Simulation summary

When electrons as charge carriers in orthorhombic Ag$_{2}$MgScF$_{7}$ (Imm2) is calculated with HSE06+SOC, the thermopower S with 1e+18 carriers/cm³ at 600 K is -520 uV/K, the thermopower S with 1e+19 carriers/cm³ at 600 K is -324 uV/K and the thermopower S with 1e+20 carriers/cm³ at 600 K is -144 uV/K.
We ran HSE06+SOC on electrons as charge carriers in orthorhombic RuB$_{2}$ and found that its thermopower S with 1e+18 carriers/cm³ at 600 K is 2 uV/K, its thermopower S with 1e+19 carriers/cm³ at 600 K is 2 uV/K, its thermopower S with 1e+20 carriers/cm³ at 600 K is 2 uV/K and its thermopower S with 1e+21 carriers/cm³ at 600 K is 1 uV/K.
We ran HSE06+SOC on electrons in YAlS3 (Pnma) and found that its thermopower S with 1e+18 carriers/cm³ at 600 K is -707 uV/K, its thermopower S with 1e+19 carriers/cm³ at 600 K is -508 uV/K, its thermopower S with 1e+20 carriers/cm³ at 600 K is -313 uV/K and its thermopower S with 1e+21 carriers/cm³ at 600 K is -134 uV/K.
When positive charge carriers (holes) in L12 TiPt$_{3}$ is calculated with r2SCAN+SOC (remark: The undoped crystal's own electrons and holes change the coefficient by 10 μV/K or more up to 10²¹ per cm³ at 300 K, up to 10²¹ at 600 K and up to 10²¹ at 900 K, and the second set's often at heavier doping and lower temperature too. Those values, of which some even have their sign reversed, hang on the overlap, and on giving electrons and holes the same relaxation time. HSE06 gives these bands no gap), the thermopower S with 1e+18 carriers/cm³ at 600 K is -22 uV/K, the thermopower S with 1e+19 carriers/cm³ at 600 K is -22 uV/K, the thermopower S with 1e+20 carriers/cm³ at 600 K is -20 uV/K and the thermopower S with 1e+21 carriers/cm³ at 600 K is -5 uV/K.
When holes in CaP7 (P21/c) is calculated with r2SCAN+SOC (remark: The undoped crystal's own electrons and holes change the coefficient by 10 μV/K or more up to 10¹⁸ per cm³ at 900 K, and the second set's often at heavier doping and lower temperature too. Those values hang on the gap, and on giving electrons and holes the same relaxation time. r2SCAN usually makes a gap too narrow. HSE06 gives these bands a gap of 1.62 eV), the thermopower S with 1e+18 carriers/cm³ at 600 K is 664 uV/K, the thermopower S with 1e+19 carriers/cm³ at 600 K is 466 uV/K, the thermopower S with 1e+20 carriers/cm³ at 600 K is 271 uV/K and the thermopower S with 1e+21 carriers/cm³ at 600 K is 97 uV/K.
We ran HSE06+SOC on positive charge carriers (holes) in monoclinic BaMg$_{3}$TiN$_{4}$ (Cm) and found that its thermopower S with 1e+18 carriers/cm³ at 600 K is 720 uV/K, its thermopower S with 1e+19 carriers/cm³ at 600 K is 522 uV/K, its thermopower S with 1e+20 carriers/cm³ at 600 K is 328 uV/K and its thermopower S with 1e+21 carriers/cm³ at 600 K is 161 uV/K.
We ran HSE06+SOC on positive charge carriers (holes) in tetragonal InAlTe$_{2}$ (I4/mcm) and found that its thermopower S with 1e+18 carriers/cm³ at 600 K is 87 uV/K, its thermopower S with 1e+19 carriers/cm³ at 600 K is 231 uV/K and its thermopower S with 1e+20 carriers/cm³ at 600 K is 140 uV/K.
When electrons as charge carriers in tetragonal AgMg$_{2}$InSe$_{4}$ (I-42m) is calculated with r2SCAN+SOC, the thermopower S with 1e+18 carriers/cm³ at 600 K is -362 uV/K, the thermopower S with 1e+19 carriers/cm³ at 600 K is -178 uV/K and the thermopower S with 1e+20 carriers/cm³ at 600 K is -56 uV/K.
When holes in Cs2Zn3S4 (Ibam) is calculated with r2SCAN+SOC, the thermopower S with 1e+18 carriers/cm³ at 600 K is 730 uV/K, the thermopower S with 1e+19 carriers/cm³ at 600 K is 532 uV/K, the thermopower S with 1e+20 carriers/cm³ at 600 K is 338 uV/K and the thermopower S with 1e+21 carriers/cm³ at 600 K is 161 uV/K.
We ran HSE06+SOC on positive charge carriers (holes) in hexagonal LaSeF (P6$_{3}$/mmc) and found that its thermopower S with 1e+18 carriers/cm³ at 600 K is 608 uV/K, its thermopower S with 1e+19 carriers/cm³ at 600 K is 411 uV/K, its thermopower S with 1e+20 carriers/cm³ at 600 K is 224 uV/K and its thermopower S with 1e+21 carriers/cm³ at 600 K is 81 uV/K.
We ran r2SCAN+SOC on electrons as charge carriers in rhombohedral KLi$_{6}$TaO$_{6}$ (R-3m) and found that its thermopower S with 1e+18 carriers/cm³ at 600 K is -783 uV/K, its thermopower S with 1e+19 carriers/cm³ at 600 K is -585 uV/K, its thermopower S with 1e+20 carriers/cm³ at 600 K is -386 uV/K and its thermopower S with 1e+21 carriers/cm³ at 600 K is -187 uV/K.
When electrons as charge carriers in monoclinic HoWO$_{4}$Cl (C2/m) is calculated with HSE06, the thermopower S with 1e+18 carriers/cm³ at 600 K is -614 uV/K, the thermopower S with 1e+19 carriers/cm³ at 600 K is -416 uV/K, the thermopower S with 1e+20 carriers/cm³ at 600 K is -224 uV/K and the thermopower S with 1e+21 carriers/cm³ at 600 K is -71 uV/K.
When holes in PbZrO3 (Pba2) is calculated with r2SCAN+SOC, the thermopower S with 1e+18 carriers/cm³ at 600 K is 667 uV/K, the thermopower S with 1e+19 carriers/cm³ at 600 K is 469 uV/K, the thermopower S with 1e+20 carriers/cm³ at 600 K is 274 uV/K and the thermopower S with 1e+21 carriers/cm³ at 600 K is 102 uV/K.
When positive charge carriers (holes) in tetragonal Ag$_{2}$BeSnS$_{4}$ (I-4) is calculated with r2SCAN+SOC, the thermopower S with 1e+18 carriers/cm³ at 600 K is 774 uV/K, the thermopower S with 1e+19 carriers/cm³ at 600 K is 575 uV/K, the thermopower S with 1e+20 carriers/cm³ at 600 K is 378 uV/K and the thermopower S with 1e+21 carriers/cm³ at 600 K is 185 uV/K.
We ran r2SCAN+SOC on electrons as charge carriers in rhombohedral AuIrSe$_{2}$ (R-3m) (remark: The undoped crystal's own electrons and holes change the coefficient by 10 μV/K or more up to 10¹⁹ per cm³ at 900 K, and the second set's often at heavier doping and lower temperature too. Those values hang on the gap, and on giving electrons and holes the same relaxation time. r2SCAN usually makes a gap too narrow. HSE06 gives these bands a gap of 1.40 eV) and found that its thermopower S with 1e+18 carriers/cm³ at 600 K is -603 uV/K, its thermopower S with 1e+19 carriers/cm³ at 600 K is -411 uV/K, its thermopower S with 1e+20 carriers/cm³ at 600 K is -221 uV/K and its thermopower S with 1e+21 carriers/cm³ at 600 K is -78 uV/K.
When electrons as charge carriers in tetragonal Be$_{2}$GeSiP$_{4}$ (I-4) is calculated with HSE06+SOC, the thermopower S with 1e+18 carriers/cm³ at 600 K is -469 uV/K, the thermopower S with 1e+19 carriers/cm³ at 600 K is -277 uV/K, the thermopower S with 1e+20 carriers/cm³ at 600 K is -132 uV/K and the thermopower S with 1e+21 carriers/cm³ at 600 K is -75 uV/K.
When electrons as charge carriers in high tridymite (SiO$_{2}$) is calculated with r2SCAN+SOC, the thermopower S with 1e+18 carriers/cm³ at 600 K is -522 uV/K, the thermopower S with 1e+19 carriers/cm³ at 600 K is -325 uV/K and the thermopower S with 1e+20 carriers/cm³ at 600 K is -143 uV/K.
When electrons as charge carriers in monoclinic Au$_{2}$AsP$_{2}$ (C2/m) is calculated with HSE06+SOC, the thermopower S with 1e+18 carriers/cm³ at 600 K is -34 uV/K, the thermopower S with 1e+19 carriers/cm³ at 600 K is -69 uV/K and the thermopower S with 1e+20 carriers/cm³ at 600 K is -61 uV/K.
When electrons as charge carriers in rhombohedral Sr$_{2}$TeS (R-3m) is calculated with HSE06+SOC, the thermopower S with 1e+18 carriers/cm³ at 600 K is -576 uV/K, the thermopower S with 1e+19 carriers/cm³ at 600 K is -379 uV/K, the thermopower S with 1e+20 carriers/cm³ at 600 K is -191 uV/K and the thermopower S with 1e+21 carriers/cm³ at 600 K is -58 uV/K.
When electrons as charge carriers in trigonal HfAl$_{4}$C$_{4}$ (P-3m1) is calculated with r2SCAN+SOC (remark: The undoped crystal's own electrons and holes change the coefficient by 10 μV/K or more up to 10²⁰ per cm³ at 300 K, up to 10²¹ at 600 K and up to 10²¹ at 900 K, and the second set's often at heavier doping and lower temperature too. Those values, of which some even have their sign reversed, hang on the overlap, and on giving electrons and holes the same relaxation time. r2SCAN can close a real gap. HSE06 gives these bands no gap), the thermopower S with 1e+18 carriers/cm³ at 600 K is 0 uV/K, the thermopower S with 1e+19 carriers/cm³ at 600 K is 0 uV/K, the thermopower S with 1e+20 carriers/cm³ at 600 K is -1 uV/K and the thermopower S with 1e+21 carriers/cm³ at 600 K is -13 uV/K.
We ran r2SCAN+SOC on positive charge carriers (holes) in dolomite-type CaSn(BO$_{3}$)$_{2}$ and found that its thermopower S with 1e+18 carriers/cm³ at 600 K is 838 uV/K, its thermopower S with 1e+19 carriers/cm³ at 600 K is 640 uV/K, its thermopower S with 1e+20 carriers/cm³ at 600 K is 441 uV/K and its thermopower S with 1e+21 carriers/cm³ at 600 K is 245 uV/K.
We ran r2SCAN+SOC on electrons as charge carriers in monoclinic NaSb (P2$_{1}$/c) (remark: The undoped crystal's own electrons and holes change the coefficient by 10 μV/K or more up to 10¹⁸ per cm³ at 600 K and up to 10¹⁹ at 900 K, and the second set's often at heavier doping and lower temperature too. Those values hang on the gap, and on giving electrons and holes the same relaxation time. r2SCAN usually makes a gap too narrow. HSE06 gives these bands a gap of 0.89 eV) and found that its thermopower S with 1e+18 carriers/cm³ at 600 K is -536 uV/K, its thermopower S with 1e+19 carriers/cm³ at 600 K is -351 uV/K, its thermopower S with 1e+20 carriers/cm³ at 600 K is -180 uV/K and its thermopower S with 1e+21 carriers/cm³ at 600 K is -75 uV/K.
We ran HSE06+SOC on holes in K2NiAs2 (Cmcm) and found that its thermopower S with 1e+18 carriers/cm³ at 600 K is 731 uV/K, its thermopower S with 1e+19 carriers/cm³ at 600 K is 532 uV/K, its thermopower S with 1e+20 carriers/cm³ at 600 K is 332 uV/K and its thermopower S with 1e+21 carriers/cm³ at 600 K is 122 uV/K.
When positive charge carriers (holes) in orthorhombic BaBi$_{2}$O$_{5}$ (Cmcm) is calculated with HSE06+SOC, the thermopower S with 1e+18 carriers/cm³ at 600 K is -7 uV/K, the thermopower S with 1e+19 carriers/cm³ at 600 K is 5 uV/K, the thermopower S with 1e+20 carriers/cm³ at 600 K is 93 uV/K and the thermopower S with 1e+21 carriers/cm³ at 600 K is 82 uV/K.